First-principles data

YLuSe2F2 in R-3m, (11-20) surface, 8.1 Å slab by DFT-PBE -> surface formation energy 0.56 J/m2
ordered Mg0.5Cd0.5Se in R3m, (11-20) surface, 8.6 Å slab by PET-MAD-S 1.6 (machine-learned potential) -> surface formation energy 0.45 J/m2
wurtzite gallium arsenide, (10-10) surface, 6.9 Å slab by DFT-PBEsol -> electron affinity 3.78 eV; vs lab value: GaAs (F-43m): electron affinity = 4.07 eV (p-type)
Hf5C2N3 in C2/m, S substituting for N (site 2 of 2), 1 in 9 by DFT (LDA) -> DOS within ~0.4 eV of EF 0.234 states/eV per atom
CsMn2P2 in I4/mmm, (101) surface, 7.4 Å film by DFT-PBE -> surface formation energy 0.75 J/m2
ordered Mg0.5Zn0.5O in P3m1, (11-20) surface, 4.9 Å slab by DFT (LDA) (remark: doubtful: it includes the strain energy of another functional's geometry) -> surface formation energy 1.46 J/m2
CdHg3S4 in P-43m by DFT-r2SCAN -> volume 26.1 Å³/atom
ordered Mg0.25Cd0.75, (0001)-oriented film, roughly 10 Å in thickness, outermost Mg sites occupied by Li by DFT-PBE -> computed band gap Eg 0.00 eV
chalcostibite copper antimony disulfide, (100) surface, 9.0 Å slab by DFT-PBEsol -> computed band gap Eg 0.32 eV; vs lab value: bulk CuSbS2 (Pnma): band gap = 1.5 eV (approximate)
ThGeTe in I4/mmm, (100) surface, 6.3 Å slab by PET-MAD-S 1.6 (machine-learned potential) (remark: doubtful: the cells may differ in a second way, such as a distortion that only some of them made, so their differences needn't come from the stated change) -> surface formation energy 1.06 J/m2
AlCu in R-3m, (11-20) surface, 9.6 Å slab by DFT-PBEsol -> DOS within ~0.2 eV of EF 0.387 states/eV per atom
WCrN2 in P3m1 by DFT-r2SCAN (remark: doubtful) -> computed band gap Eg 0.00 eV
PtAuSn8 in C222 by DFT-PBEsol -> volume 24.2 Å³/atom
Ba3SrMg2P3Cl3 in Cm by DFT-PBEsol -> calculated density 3.388 g cm⁻³, average nearest-neighbor distance 2.733 angstrom, a-axis lattice constant 18.46 angstrom, b-axis length 4.345 angstrom, c lattice constant 9.405 angstrom, β angle of the conventional unit cell 103.7 deg
Sc3InN4 in I4/mmm, (100) surface, 11.3 Å film by DFT (LDA) -> E_vac − E_VBM 4.31 eV
C54-titanium disilicide, tin at the silicon position (Sn_Si), 25% Sn-doped, under -3% (010) epitaxial strain by DFT-r2SCAN -> DOS within ~0.4 eV of EF 0.348 states/eV per atom
ordered KTa0.5Nb0.5O3 in P4/mmm, neutral missing potassium atom (V_K), 40-atom simulation cell, with respect to the elemental phases by DFT-PBEsol (remark: doubtful: it includes the strain energy of another functional's geometry) -> formation energy 4.45 eV
RbLuOS in R3m, (11-20) surface, 5.5 Å film by DFT-PBE -> electron affinity 2.23 eV
SiGe in Iba2, Sn substituting for Ge, 1 in 16 by DFT-PBE -> a-axis lattice constant 6.875 angstrom, b-axis length 6.877 angstrom, c lattice constant 6.877 angstrom, ⟨d⟩ from the doped site to its 4 NNs 2.629 angstrom, per-atom volume change ΔV/V0 1.492 %
SnSi4C3Ge2 in Cm, neutral missing silicon atom (V_Si) (site 3 of 4), 30-atom simulation cell, with respect to the elemental phases by DFT (LDA) -> formation energy 4.68 eV
ordered Mg0.5Cd0.25Zn0.25O in P3m1, (11-20) surface, 5.0 Å slab by DFT-HSE06 -> electron affinity 3.33 eV
ordered Al0.75In0.25 in I4/mmm by DFT-PBEsol (remark: doubtful) -> DOS within ~0.4 eV of EF 0.449 states/eV per atom
ordered ZnTe0.5Se0.5 in Cm by DFT-PBEsol -> harmonic mean of the directional hole effective masses 0.192 m_0, GH 26.20 GPa, aggregate Young's modulus Y (VRH) 68.13 GPa, largest normal-mode wavenumber at the simulation cell's Brillouin-zone center 212.6 cm^-1
HfWN2 in P-6m2, neutral hafnium-on-tungsten antisite (Hf_W), 36-atom host supercell by DFT-PBE -> average outward movement of the atoms coordinating the defect site 0.062 angstrom, maximum host-atom displacement 0.063 angstrom